Simulation summary

r2SCAN ΔSCF on r2SCAN+rVV10 geometries run on clean α-Al2O3(0001) slab, surface Al atom (bonded to 3 O, and to F of the adsorbate; 0.3 Å above the adsorbate-free surface's top heavy atom) beside intact adsorbed WF6, adsorbed at a surface density of 0.73 × 10¹⁴ per cm² (remark: its lab check passed, but had no case like this; partly dissociated, with a bond stretched by over 18%; at best metastable, as a reacted form is lower; a bond of the surface opens) finished: Al 2p3/2 chemical shift referenced to the substrate's own Al 2p3/2 line = 0.14 eV, Al 2p3/2 XPS shift due to initial-state effects, measured from the substrate's own peak = -0.35 eV, Al 2p3/2 final-state shift vs. the substrate line = 0.49 eV
r2SCAN ΔSCF on r2SCAN+rVV10 geometries run on F/AlN(0001) at θ = 0.75 F per surface Al, surface Al atom (bonded to F and 3 N; 1.7 Å below the adsorbate-free surface's top heavy atom; one of 4 alike) beside reacted SiCl4 (split into Cl3Si (on F) and Cl (on Al)), adsorbed at a surface density of 1.00 × 10¹⁴ per cm² (remark: its lab check passed, but had no case like this; the slab has an unscreened polarization field; the slab's own field lowers the top's lines by roughly 0.55 eV against the substrate's; other products may be lower) finished: Al 2p3/2 chemical shift referenced to the substrate's own Al 2p3/2 line = -0.33 eV, Al 2p3/2 XPS shift due to initial-state effects, measured from the substrate's own peak = -0.74 eV
PBEsol ΔSCF on r2SCAN+rVV10 geometries run on α-cristobalite SiO2(101) with 4.9 single silanols per nm², Al atom (in AlCl3HHfO2; bonded to 2 O, and to 2 O of the surface) of the adsorbed product of the step Al-O-H* + HfCl4 → Al-O-HfCl3* + HCl (earlier: AlMe3 monomer binds at O-H and loses Me as CH4, then H2O replaces the grafted group's Me with OH, releasing CH4 (twice)), coverage 0.61 per nm² (remark: not checked against measurements; the product may have lower forms) finished: aluminum 2p3/2 core-electron binding energy shift (ΔCEBE) from Al bonded to 3 C in an isolated Al(CH₃)₃ molecule = 0.74 eV
PBEsol ΔSCF on r2SCAN+rVV10 geometries run on bare NiAl(110), surface Al atom (bonded to 6 Ni and 4 Al, and to F of the adsorbate; 0.1 Å above the adsorbate-free surface's top heavy atom) beside intact adsorbed SiMe3F, coverage 1.08 per nm² (remark: its lab check passed, but had no case like this) finished: Al 2p3/2 chemical shift referenced to the substrate's own Al 2p3/2 line = 0.42 eV